Simulation summary

r2SCAN molecular dynamics gives the recoil ejection of AlCl from the surface of clean Al(100) + 12.6 Cl/nm² (kick along the outward normal to the group fragment of 1 Al and 1 Cl as a whole with ligands that it shared with its neighbours, which has 4 Al-Al and 1 Cl-Al bonds to the surface and whose Al lies 3.74 Å below the highest atom, 1.27 nm² cell at 0 K, one trajectory after a recoil of 5.922 eV) a greatest force pulling the fragment of 1 Al and 1 Cl back of 2.43 eV/Å, a rise of the fragment of 1 Al and 1 Cl at the greatest force of 0.65 Å, an angle of its flight from the normal (as the fragment of 1 Al and 1 Cl comes clear) of 27 degrees, a kinetic energy of its lateral motion (as the fragment of 1 Al and 1 Cl comes clear) of 0.08 eV, a kinetic energy of its rotation and vibration (as the fragment of 1 Al and 1 Cl comes clear) of 0.04 eV and a kinetic energy of the slab (as the fragment of 1 Al and 1 Cl comes clear) of 1.00 eV.